At the revTPSS level, RuPd₃Pt₂Si₃ [No. 6] (-2.25% uniaxial strain along [100], other dimensions held) shows a calculated energy band gap of 0.0 eV.
According to DFT-LDA, a two-dimensional crystal of MoSSe (+2% biaxial strain in its plane) (remark: doubtful) has an E_vac − E_VBM of 5.7 eV.